Simulation summary

Calculations on neutral antisite Ti on the Ru sublattice (Ti_Ru) (next to 2 Al and 6 Ti) in Al₂RhRu₃Ti₂ (Pmm2) (vs. pure elements, 32 atoms/cell) with SevenNet-l3i5 (machine-learned potential) yield a formation energy of 1.27 eV.